Formula	Theory	Magnitude of the barrier strain [%]
InAs on AlIn3As4 at +0.25% strain, cation first	GGA-PBEsol	1.45
CdSe on InAs at −0.65% strain, cation first	GGA-PBEsol	0.568
cation-first GaInPSb/InAs at −0.8% strain with P–Ga pairs	GGA-PBEsol	0.861
MgCdTe2 on +0%-strained In2AsSb (anion first)	GGA-PBEsol	2.50
layer of AlAs on +0%-strained GaAs, starting with the cation plane	GGA-PBEsol	0.264
GaSb on AlGa3Sb4 at +2.1% strain, cation first	GGA-PBEsol	2.29
GaInAsSb on GaIn3As4 at +0% strain, cation first	GGA-PBEsol	1.87
layer of GaIn3P2As2 on +0.8%-strained AlGa3As2Sb2, starting with the cation plane	GGA-PBEsol	1.13